Simulation summary

Q: What does DD-PBE0 on HSE06 geometries give for a Re interstitial defect (Reᵢ) in diamond cubic Si in Fd3̄m (charge 0, spin 1/2, about D2 symmetry, nucleus: Si with 4 Si at 2.35 to 2.36 Å, 4.5 Å from the atom with the most spin, mean of 4 alike, the higher in isotropic coupling's size of 2 such) (remark: sensitive to the k-mesh; the isotropic part lacks core polarization)?
A: The isotropic ²⁹Si hyperfine coupling a is -22.7 MHz and the axial ²⁹Si hyperfine coupling b (A∥ = a + 2b) is -0.61 MHz.

Task: estimate the HSE06+D3(BJ) result for interstitial hydrogen near the interface between amorphous HfO₂ and monolayer MoS₂ (on the a-HfO₂ side, 5.9 Å from interface 2, bonds: 1 O at charge +1, 2 Hf at charge -1) (remark: one site in one model).
Answer: net spin moment (charge state -1) 0.00 μB, length of the H atom's shortest bond, to Hf (charge state -1) 1.931 Å and intrinsic atomic orbital (IAO) charge of the H atom (charge state -1) -0.27 e

Q: What does rev-vdW-DF2//r2SCAN+rVV10 give for MoO2Cl2 adsorbed on a full inhibitor layer of (dimethylamino)trimethylsilane (bound by SiMe3(NMe2) → SiC3H9* + C2H6N*; 1.3 per nm²) on bare TiSi₂(001) in the C54 phase (1.57 nm² supercell) (remark: not checked against measurements; the slab has a lower form)?
A: The molecular adsorption energy (negative if bound) is -4.53 eV.

Task: estimate the DFT-HSE06 result for F_Se substitutional impurity in unsupported Janus monolayer MoSSe with 2H structure (remark: such sites, shapes and spins missed their lab check).
Answer: distance from the F atom to its nearest neighbour, Mo (charge -1) 2.07 Å and Bader charge of the F atom (charge -1) -0.77 e

Task: estimate the rev-vdW-DF2 result for the reaction Ru(Cp)* + O* → Ru(cyclo[CCHCHCHCH])* + OH* on Ru(10-15) (remark: this method puts whole depositions too far uphill).
Answer: reaction energy (each species adsorbed separately) 0.45 eV

Q: What does r2SCAN with semicore states give for a Ga atom (bonded to 4 O at 1.84 to 1.90 Å) (the lower in coupling of 2 such) in In-Ga-O in the amorphous phase (In:Ga at. ratio 1:1) (no defects, quench #1) (remark: such values missed their lab check; a learned potential made the glass; the sign means little, as η is near 1)?
A: The quadrupole coupling C_Q of ⁷¹Ga is -10.7 MHz.

Task: estimate the harmonic transition-state theory on optB88-vdW//rev-vdW-DF2 result for CHCHCH₂O(ads) → CCHCH₂O(ads) + H(ads) on the Co(0001) surface (remark: the same calculation in rev-vdW-DF2 missed its lab check on barriers).
Answer: log10 of the forward rate constant in s⁻¹ (200 °C) 10.9, log10 of the forward rate constant in s⁻¹ (300 °C) 11.4, log10 of the forward rate constant in s⁻¹ (400 °C) 11.7 and log10 of the backward rate constant in s⁻¹ (300 °C, per site at unit coverages) 8.4

Task: estimate the LAK on r2SCAN geometries result for an O atom (bonded to 1 Ga and 2 Zn; 3.45 Å from the defect) at an O vacancy holding two H (charge +2; as one H on metal and a hydroxyl; the missing O was bonded to 1 In, 1 Ga and 1 Zn; nearest metals In at 2.0 Å, Ga at 2.0 Å, Zn at 2.5 Å, Zn at 2.9 Å and Ga at 2.9 Å) in a-InGaZnO₄ (cooling rate 3 K/ps) (remark: such values missed their lab check; a learned potential made the glass).
Answer: quadrupole coupling C_Q of ¹⁷O 3.67 MHz

Q: What does DFT-r2SCAN give for a free-standing 1.14 nm thick (112) film of Al3Ti in I4/mmm (D022 structure, 5 atomic layers) (remark: magnetic here, unlike the bulk, perhaps spuriously)?
A: The relaxed interlayer spacing (layers 1 and 2 from the top) is 2.280 Å, the relaxed interlayer spacing (layers 2 and 3 from the top) is 2.291 Å and the relaxed interlayer spacing (layers 3 and 4 from the top) is 2.291 Å.

Q: What does DFT-HSE06 give for a pair made of the N vacancy and substitutional O on the N site (V_N–O_N) in wurtzite AlN in P6₃mc (charge +1, spin 1/2, about Cs symmetry, nucleus: Al with 3 N at 1.87 to 1.90 Å, 3.1 Å from the atom with the most spin, mean of 2 alike) (remark: the isotropic part lacks core polarization)?
A: The principal ²⁷Al hyperfine value (smallest in size) is 134 MHz, the principal ²⁷Al hyperfine value (middle in size) is 135 MHz and the principal ²⁷Al hyperfine value (largest in size) is 172 MHz.

Task: estimate the transition-state theory on r2SCAN+rVV10 result for the reaction [C2H3O2]* + Ru(EtCp)(dmpd) → dmpd* + [C2H3O2]Ru(EtCp)* (Ru(EtCp)(dmpd) = (2,4-dimethylpentadienyl)(ethylcyclopentadienyl)ruthenium) at a full inhibitor layer of acetic acid (bound by AcOH → C2H3O2* + ½ H2; 5.6 per nm²), less one molecule per cell, on bare TiN(100) (1.78 nm² cell, gas at 10 Pa) (remark: not checked against measurements; from a constrained structure, not a true saddle; with estimated vibrations).
Answer: log10 of the prefactor of the reaction from the adsorbed state in s⁻¹ (250 °C) 13.6 and log10 of the rate constant of the reaction from the adsorbed state in s⁻¹ (250 °C) -29.7

Task: estimate the PW6B95-D3(BJ)//ωB97X-D3(BJ) result for PtF₆ + AlCl₃ → PtClF₅ + AlCl₂F (gas-phase ligand exchange) (remark: not checked against measurements; the saddle lies below the separated products; strong spin-orbit coupling is left out).
Answer: activation enthalpy at 298 K (from separated reactants, triplet path) -144.0 kJ/mol